{"formula": "monoclinic hafnium oxide", "case": "C(O)–La(Hf) center, on the O site with 4 Hf neighbours at a mean 2.20 Å, net spin 0 μB at charge -1 and 1 μB at charge -2, in a metastable form at charge -2", "xc": "r²SCAN", "mass-weighted displacement ΔQ between the charge states (-1/-2) [amu^½ Å]": 5.69, "largest displacement of an atom between the charge states (-1/-2) [Å]": 0.53}
{"formula": "ditungsten nitride (W₂N)", "sg": "I4₁/amd, tetragonal", "case": "Naᵢ diffusion", "xc": "r²SCAN", "Bader charge of Na (in the lowest state) [e]": 0.71, "magnetic moment of Na (in the lowest state) [μB]": 0, "relaxation volume (in the lowest state) [Å³]": 19.0, "shortest Na-W distance (in the lowest state) [Å]": 2.20, "shortest Na-N distance (in the lowest state) [Å]": 2.20}